| crystal | case | functional | remark | result |
|---|---|---|---|---|
| a-InGaZnO4 (low density, 5.24 g/cc) | O atom (bonded to 2 In and 1 Zn; 3.49 Å from the defect) at interstitial H (charge -1; as a hydroxyl; nearest metals Zn at 2.5 Å, In at 2.7 Å, In at 2.7 Å, Zn at 3.1 Å and In at 3.3 Å) | HSE06 on r2SCAN geometries | such values missed their lab check; a learned potential made the glass; it may ionize in a larger cell; metals trap two of the electrons, and in HSE06 such forms are almost never as stable as charge +1; includes a lasting rearrangement of the glass | quadrupole coupling C_Q of ¹⁷O 6.09 MHz |
| O-vacancy defect near the interface between GeO2 and Ge(001) | in a-GeO2 0.1 Å from interface 2, at a site bound to 2 Ge, Fermi energy at the Ge valence-band edge, against the isolated O2 molecule | HISS | one site in one model; not checked against measurements | formation energy (charge 0) 3.01 eV; formation energy (charge -1) 5.30 eV; formation energy (charge -2) 6.27 eV |